[TPSS] ordered HfSe1.75Te0.25 (P3m1), -1.5% biaxial strain in the (0001) plane: density of states within about 0.4 eV of the Fermi energy = 0.172 states/eV per atom
[mBEEF] TaPt3Se8 (C2/m): density of states within about 0.4 eV of the Fermi energy = 0.252 states/eV per atom
[r²SCAN] Y2Co6Al3B (P-6m2), -3% uniaxial strain along [0001], other dimensions held: density of states within about 0.4 eV of the Fermi energy = 0.670 states/eV per atom, maximum atom-resolved spin moment = 0.736 Bohr magnetons
[r²SCAN] Hf3V4N7 (C2/m), on the lattice of Hf3Nb4N7: density of states within about 0.4 eV of the Fermi energy = 0.266 states/eV per atom, Hill shear modulus = 104.6 GPa, Young's modulus E in the Hill approximation = 251.4 GPa, Poisson's ratio (Hill) = 0.201, aggregate compressional wave velocity V_P = 5.629 km/s, speed of sound (shear waves, polycrystal) = 3.442 km/s
[optPBE-vdW] Mn7In2O6 (C2/m): density of states within about 0.4 eV of the Fermi energy = 0.570 states/eV per atom, DOS spin polarization near E_F = 11.41 %, maximum atom-resolved spin moment = 3.945 Bohr magnetons
[r²SCAN] Ta3FeNi (Cmme): density of states within about 0.4 eV of the Fermi energy = 0.796 states/eV per atom, DOS spin polarization near E_F = -13.89 %, maximum atom-resolved spin moment = 2.364 Bohr magnetons
[HSE06] MnCu14Sn (P4/mmm): density of states within about 0.4 eV of the Fermi energy = 0.222 states/eV per atom, DOS spin polarization near E_F = 0.39 %, maximum atom-resolved spin moment = 4.384 Bohr magnetons
[HSE06] MnRh5Ga6 (Immm): density of states within about 0.4 eV of the Fermi energy = 0.191 states/eV per atom
[r²SCAN+D4] C4N5S3 (P-1), -1% uniaxial strain along [010]: density of states within about 0.4 eV of the Fermi energy = 0.183 states/eV per atom, ΔE vs. the undeformed cell = 0.123 meV atom⁻¹, axial stress under uniaxial loading (tensile positive) = -0.257 GPa
[r²SCAN] URh2Si2 (I4/mmm), +2.4% biaxial strain in the (110) plane: density of states within about 0.4 eV of the Fermi energy = 0.527 states/eV per atom, maximum atom-resolved spin moment = 2.358 Bohr magnetons; vs measured: unstrained URh2Si2 (ThCr2Si2 type, I4/mmm): ordered moment 1.95 μB (for U)
[PBEsol] Fe2Co2Cu5Au3 (Cm), -0.5% biaxial strain in the (001) plane: density of states within about 0.4 eV of the Fermi energy = 0.644 states/eV per atom, DOS spin polarization near E_F = -51.69 %, maximum atom-resolved spin moment = 2.772 Bohr magnetons, ΔE vs. the undeformed cell = 0.343 meV atom⁻¹, average in-plane stress (tensile positive) = -0.927 GPa
[PBEsol+SOC] V2SnO6 (P-31m), spins ferromagnetic: density of states within about 0.4 eV of the Fermi energy = 0.488 states/eV per atom, maximum atom-resolved spin moment = 0.868 Bohr magnetons, largest absolute orbital contribution to an atom's magnetic moment = 0.020 Bohr magnetons
[LAK] NiPtAuZn (P4/mmm), no spin: density of states within about 0.4 eV of the Fermi energy = 0.803 states/eV per atom
[r²SCAN] ZnNiO2 (R3m), spins up-down-up-down: density of states within about 0.4 eV of the Fermi energy = 0.429 states/eV per atom, maximum atom-resolved spin moment = 1.517 Bohr magnetons, total energy relative to the ferromagnetically initialised calculation = 111.1 meV per Ni atom
[PBEsol] Pd3Co2 (Cmmm), spins parallel: density of states within about 0.4 eV of the Fermi energy = 1.084 states/eV per atom, DOS spin polarization near E_F = -64.84 %, maximum atom-resolved spin moment = 1.919 Bohr magnetons
[AM05] ScV2B6 (P6/mmm), P6/mmm order with 42% unlike pairs: density of states within about 0.4 eV of the Fermi energy = 0.295 states/eV per atom, E_rel (reference: P6/mmm ordering, 50% unlike pairs) = -14.44 meV atom⁻¹
[PBEsol] BaRhPO6 (P-31c): density of states within about 0.4 eV of the Fermi energy = 0.619 states/eV per atom
[OFR2] spinel Ni3Se4, +1.5% biaxial strain in the (001) plane, other dimensions held: density of states within about 0.4 eV of the Fermi energy = 0.659 states/eV per atom
[PBEsol] ordered TiTa0.5Nb0.5NiGa5 (I4/mmm): density of states within about 0.4 eV of the Fermi energy = 0.699 states/eV per atom, Hill shear modulus = 56.95 GPa, Young's modulus E in the Hill approximation = 147.9 GPa, C11 = 230.1 GPa, C12 = 26.13 GPa, C13 = 105.1 GPa
[HSE06+D3(BJ)] Sb6SeS5 (P1), at 2 GPa: density of states within about 0.4 eV of the Fermi energy = 0.075 states/eV per atom
[HISS] Au7AgCuSn3 (Imm2): density of states within about 0.4 eV of the Fermi energy = 0.261 states/eV per atom
[PBEsol] HgInGa4S8 (P-42m): density of states within about 0.4 eV of the Fermi energy = 0.176 states/eV per atom
[r²SCAN] Au2ZnIn3 (Pn-3m), on the lattice of Au2Al3Zn (remark: doubtful): density of states within about 0.4 eV of the Fermi energy = 0.313 states/eV per atom
[PBEsol+SOC] ZrCo6Si6 (P6/mmm), +3.38% shear strain between [1-100] and [0001]: density of states within about 0.4 eV of the Fermi energy = 0.646 states/eV per atom
[HSE06] WFePt6 (P4/mmm): density of states within about 0.4 eV of the Fermi energy = 0.539 states/eV per atom, DOS spin polarization near E_F = 3.25 %, maximum atom-resolved spin moment = 3.716 Bohr magnetons
[HSE06] FeRu5Sn6 (C2/m): density of states within about 0.4 eV of the Fermi energy = 0.365 states/eV per atom, DOS spin polarization near E_F = -32.60 %, maximum atom-resolved spin moment = 3.210 Bohr magnetons
[PBEsol] VSnO4 (I41md), spins parallel: density of states within about 0.4 eV of the Fermi energy = 0.346 states/eV per atom, DOS spin polarization near E_F = 96.54 %, maximum atom-resolved spin moment = 1.001 Bohr magnetons
[PBEsol] ScCu2Ni2In (P-4m2): density of states within about 0.4 eV of the Fermi energy = 0.659 states/eV per atom
[MS-PBEl] ordered TaMo0.5W0.5N (P21/m): density of states within about 0.4 eV of the Fermi energy = 0.259 states/eV per atom
[LDA] Sc9Al3N2 (P-3m1), at 16 GPa (remark: doubtful: the average over energy may be far from the value at the Fermi level itself, and can even change the other way): density of states within about 0.4 eV of the Fermi energy = 0.675 states/eV per atom
[PBEsol] Co6GaAl5 (Cmmm), +1% biaxial strain in the (001) plane, other dimensions held: density of states within about 0.4 eV of the Fermi energy = 0.535 states/eV per atom, ΔE vs. the undeformed cell = 3.135 meV atom⁻¹, average in-plane stress (tensile positive) = 4.230 GPa
[PBEsol] Fe2Ru9Pd (P4/mmm): density of states within about 0.4 eV of the Fermi energy = 1.121 states/eV per atom, DOS spin polarization near E_F = -6.46 %, maximum atom-resolved spin moment = 1.145 Bohr magnetons